Computed values

Formula, Space group, Theory, Remark, Highest magnetic moment on any atom [Bohr magnetons], μ0M [T], Energy of the lowest non-ferromagnetic order relative to the ferromagnetic state [meV per magnetic atom]
CaSmCuNiO₆, R3, r2SCAN, 4f moments left out, 0.77, 0.00, -35
trirutile-type Li2MoF6, P42/mnm, r2SCAN+U, the magnetic order is undecided, 1.11, 0.23, 0.0